DFT results

Calculations on Ba4AsSe2I (space group P2/m) with r²SCAN+rVV10 yield an E<sub>f</sub> of -2.02 eV/atom.
Calculations on La<sub>3</sub>ZnGa (space group No. 63) with DFT-r2SCAN yield an average Bader charge of La of 0.85 e, an average Bader charge of Zn of -1.08 e and an average Bader charge of Ga of -1.46 e.
Calculations on Sr<sub>2</sub>Au (space group No. 58) with DFT-r2SCAN yield a C11 of 33.1 GPa, a C12 of 18.9 GPa, a C13 of 13.5 GPa, a C22 of 38.1 GPa, a C23 of 18.3 GPa and a C33 of 33.3 GPa.
With DFT-r2SCAN, we obtain for ScMgNiZn (space group No. 216) an electron occupation of the 3d subshell per scandium atom of 2.3, a DOS-weighted average of E − E<sub>F</sub> over occupied Sc 3d states of -1.75 eV, an electron occupation of the 3d subshell per nickel atom of 9.0, a DOS-weighted average of E − E<sub>F</sub> over occupied Ni 3d states of -1.64 eV, an electron occupation of the 3d subshell per zinc atom of 9.9 and a DOS-weighted average of E − E<sub>F</sub> over occupied Zn 3d states of -7.48 eV.